{"compound": "amorphous InGaZnO₄", "system": "Zn atom (with a share of the trapped electrons; neighbours O at 1.92 and 1.95 Å; nearest metal Ga at 2.40 Å; 4.44 Å from the defect) at an O vacancy holding one H (charge -1; as H on metal; the missing O was bonded to 2 Ga and 2 Zn; nearest metals Zn at 2.0 Å, Ga at 2.0 Å, Zn at 2.0 Å, Ga at 2.4 Å and Zn at 3.3 Å)", "method": "DFT (r2SCAN)", "remark": "such values missed their lab check; a learned potential made the glass; metals trap two of the electrons, and in HSE06 such forms are almost never as stable as charge +1", "⁶⁷Zn quadrupole coupling constant (C_Q) [MHz]": 48.1, "EFG tensor asymmetry": 0.25}